With TASK, we obtain for P on Si's site with added H near the interface of nitrided SiO2 on the polar faces of 4H-SiC (4H-SiC (0001) Si-face/SiO2 after nitridation, interface 1, 0.7 Å into the 4H-SiC) (remark: one site in one model; the same calculation in HSE06 missed its lab check) a transition level above valence band of 4H-SiC (+2/0) of 0.45 eV.